Calculated properties

A C atom (in C6H13S; bonded to 2 H, C and S) of reacted HexSH (split into C6H13S (on Mo) and H (on Mo)) on half-monolayer (2×1) phase of O in triply coordinated sites on Mo(110) (at a coverage of 0.89/nm²) was studied in r2SCAN on r2SCAN+rVV10 geometries (remark: other products may be lower), where its Bader charge of C (ground state) equals -0.13 e, its Bader charge of C (with the core hole, counting its charge) equals -1.07 e and its adsorbate's gain of Bader electrons with the core hole (which overstates the charge transfer) equals 0.68.
Within r2SCAN, nitrogen substituting for oxygen in amorphous indium gallium zinc oxide (In:Ga:Zn = 2:2:1) (site mean, EF set to the CBM, μ values = ½E(N2) and ½E(O2)) (remark: a learned potential made the glass; not checked against measurements, and a related check on crystals missed) is found to have a formation energy (charge +1) of 5.49 eV and a formation energy (charge -1) of 4.15 eV.
ferroelectric t-PbTiO3(001) (P4mm) between (001)-oriented vanadium plates with no voltage across them (16 cation planes thick, ending in TiO2 below and PbO above, bcc V strained to fit the film, abrupt single-domain model) was studied in PBEsol on r2SCAN+rVV10 geometries (remark: not checked against measurements; the electrode is strained by up to 7.9%), where its energy difference between the polarities (polarized up minus down) equals 0.08 J/m².
Within PBEsol, the band of the wag of NH2 bonded to two Si (one mode per cell) at the reacting site before the step N-MoF5* + N2H4 → N-MoF4(NHNH2)* + HF (earlier: MoF6 binds at N-H and loses F as HF; one surface proton had also moved) on NH2/NH-terminated β-Si3N4(0001) (6.0 NH2 nm⁻², 6.0 NH nm⁻²) (cell area 1.5 nm²) (remark: such values missed their lab check in r2SCAN+rVV10) is found to have a harmonic wavenumber of 1255 cm-1.